Al4C4Hf (#164) was studied in r2SCAN, with independent particles, where its k (film, λ = 365 nm) equals 0.46 and its film RI at 365 nm equals 2.83.
chalcopyrite As2GeMg was studied in r2SCAN with the gap of HSE06, with independent particles, where its k (film, λ = 365 nm) equals 1.16 and its film RI at 365 nm equals 3.41.
O8Sc2V3 (#12) was studied in r2SCAN with the gap of HSE06, with independent particles, where its k (film, λ = 365 nm) equals 0.26 and its film RI at 365 nm equals 1.92.
CrPd4 (#87) was studied in r2SCAN, with independent particles, where its k (film, λ = 365 nm) equals 2.97 and its film RI at 365 nm equals 1.78.
Within r2SCAN+rVV10 with the gap of HSE06, with independent particles, AlN is found to have a k (film, λ = 365 nm) of 0.00 and a film RI at 365 nm of 2.09.
Within r2SCAN with the gap of HSE06, with independent particles, rock-salt YN (Fm-3m) is found to have a k (film, λ = 365 nm) of 0.87 and a film RI at 365 nm of 2.60.
Within r2SCAN, with independent particles, Mn2Ir (Cmcm) is found to have a k (film, λ = 365 nm) of 3.56 and a film RI at 365 nm of 2.85.
Within r2SCAN+rVV10, with independent particles, BiRhSr (#14) is found to have a k (film, λ = 365 nm) of 2.01 and a film RI at 365 nm of 2.14.
As2MnTi (#164) was studied in r2SCAN, with independent particles, where its k (film, λ = 365 nm) equals 2.34 and its film RI at 365 nm equals 2.65.
Within r2SCAN with the gap of HSE06, with independent particles, CrGaO6Te (#102) is found to have a k (film, λ = 365 nm) of 0.00 and a film RI at 365 nm of 2.11.
Within r2SCAN, with independent particles, Ba6IrO2 (#15) is found to have a k (film, λ = 365 nm) of 1.24 and a film RI at 365 nm of 1.49.
Within r2SCAN, with independent particles, N3YZr2 (#164) is found to have a k (film, λ = 365 nm) of 0.51 and a film RI at 365 nm of 1.82.